DFT results

Q: What does transition-state theory on r2SCAN+rVV10 give for HfI4 adsorbed on methylated a-SiO2 slab modeling SiOCH, bearing 2.8 Si-CH3 groups and 1.4 OH groups per nm² (1.45 nm² supercell) (remark: not checked against measurements; one patch of a glass that a learned potential made; the slab may have a lower form)?
A: The Arrhenius E_des for intact molecular desorption at 250 °C is 0.81 eV, the log10 of the desorption prefactor of the molecularly adsorbed species in s⁻¹ at 250 °C is 17.8, the decadic logarithm of the molecular desorption rate constant in s⁻¹ at 150 °C is 8.1, the decadic logarithm of the molecular desorption rate constant in s⁻¹ at 250 °C is 10.0, the decadic logarithm of the molecular desorption rate constant in s⁻¹ at 350 °C is 11.2 and the decadic logarithm of the molecular desorption rate constant in s⁻¹ at 450 °C is 12.1.